r²SCAN on r²SCAN+rVV10 geometries run on InGaZnO4 in non-crystalline form, one Kr atom, lowest-energy site in one cell, centered 1.67 Å from the nearest atom of the pristine glass, shortest contact Kr–O 2.75 Å (remark: not checked against measurements; a learned potential made the glass; bonds of the glass change; the energy may include a settling of the glass) finished: energy of solution from the gas phase (negative if energetically favourable) = 2.02 eV
PBEsol on r²SCAN geometries run on P atom dissolved interstitially in amorphous Ta50Si20N30, relaxation started from the biggest holes in the network, averaged over sites (remark: not checked against measurements; a learned potential made the glass; the glass settled further at some sites) finished: incorporation energy with respect to bulk P = -0.19 eV
RPBE on r²SCAN geometries run on NbSi2 (P6222), Mg on Si's site (remark: not checked against measurements) finished: heat of solution of magnesium (references: bulk Mg and bulk Si) = 1.38 eV
PBEsol on r²SCAN geometries run on cubic RuAl (Pm-3m, No. 221), Sc substituting for Al (remark: not checked against measurements) finished: heat of solution of scandium (references: bulk Sc and bulk Al) = 0.32 eV
r2SCAN run on PtAl2 (Fm-3m), interstitial F, most stable site, F next to 2 Al, host Pt displaced off the lattice sites, F taken from F2 gas (remark: not checked against measurements; the lowest interstitial has a host atom off its site, which may take a high barrier to reach; in the undisturbed crystal it would dissolve less, bind to vacancies more strongly and perhaps move faster) finished: energy of solution ΔE_sol (ZPE not included) = -2.41 eV, solution energy E_sol including zero-point energy = -2.39 eV
RPBE on rescaled r²SCAN geometries run on cubic TiC (Fm-3m, No. 225), bound F–vacancy pair, with the vacancy on the C site,, F neighboring 6 Ti, incl. C vacancy formation, μ_F from HF with H2 as product, μ_C from pure C (remark: not checked against measurements) finished: energy of solution ΔE_sol (ZPE not included) = -0.47 eV, solution energy with zero-point vibrational energy (ZPVE) evaluated at the r2SCAN level = -0.52 eV
r2SCAN run on hexagonal Pd2Si (P-62m, No. 189), interstitial Mo atom (remark: not checked against measurements; a lower, disordered structure isn't counted; it pushes an atom of Pd off its site) finished: E_sol(Mo) vs. bulk Mo = 2.26 eV
RPBE on r²SCAN geometries run on V2AlC (P63/mmc), Re on Al's site (remark: not checked against measurements) finished: heat of solution of rhenium (references: bulk Re and bulk Al) = 0.97 eV
r2SCAN run on cubic IrAl (Pm-3m, No. 221), Re substituting for Ir (remark: not checked against measurements; the ideal crystal is unstable in this method; may not be converged with the cell's size) finished: heat of solution of rhenium (references: bulk Re and bulk Ir) = 0.85 eV
optB86b-vdW on r²SCAN geometries run on cubic Mo3Al (Pm-3n, No. 223), Sn substituting for Al (remark: not checked against measurements) finished: heat of solution of tin (references: bulk Sn and bulk Al) = 1.17 eV
DD-PBE0 on r²SCAN geometries run on Ag atom dissolved interstitially in amorphous Al2O3, charge -1, Fermi level at the gap centre, ⟨lowest-energy site⟩ averaged over the simulation cells (remark: not checked against measurements; a learned potential made the glass; the glass settled further in some cells) finished: solution energy relative to a free silver atom = 1.99 eV
HSE06 on r²SCAN geometries run on extra Ge atom in OSG (SiCOH) with a CH3:Si ratio of 1:3, charge +2, Fermi level at the gap centre, ⟨lowest-energy site⟩ averaged over the simulation cells (remark: not checked against measurements; the glass is a bond-switching model) finished: solution energy relative to a free germanium atom = 0.33 eV
RPBE on r²SCAN geometries run on trigonal Ta2C (P-3m1, No. 164), Rh substituting for Ta, element-rich limits at μ_i = μ_i(pure element) or where a vacancy formation energy reaches zero, other compounds neglected (remark: not checked against measurements) finished: solution energy of Rh under Ta-rich conditions, relative to bulk Rh = 1.81 eV, solution energy of Rh under C-rich conditions, relative to bulk Rh = 0.82 eV
RPBE on r²SCAN geometries run on cubic NiAl (Pm-3m, No. 221), K substituting for Al, element-rich limits at μ_i = μ_i(pure element) or where a vacancy formation energy reaches zero, other compounds neglected (remark: not checked against measurements) finished: solution energy of K under Ni-rich conditions, relative to bulk K = 4.78 eV, solution energy of K under Al-rich conditions, relative to bulk K = 5.82 eV
PBEsol on r²SCAN geometries run on trigonal Ni2Al3 (P-3m1, No. 164), Os substituting for Al, most stable of the symmetry-inequivalent sites, chemical-potential limits from the pure elements or the onset of spontaneous vacancies, other compounds neglected (remark: not checked against measurements) finished: solution energy of Os under Ni-rich conditions, relative to bulk Os = 1.38 eV, solution energy of Os under Al-rich conditions, relative to bulk Os = 2.42 eV
RPBE on rescaled r²SCAN geometries run on orthorhombic IrSi (Pnma, No. 62), bound Cl–vacancy pair, with the vacancy on the Ir site,, Cl with 4 Si and 1 Ir neighbors, including Ir vacancy formation, chemical potentials from gaseous Cl2 for Cl and the pure element for Ir (remark: not checked against measurements) finished: energy of solution ΔE_sol (ZPE not included) = 3.40 eV, solution energy with zero-point vibrational energy (ZPVE) evaluated at the r2SCAN level = 3.44 eV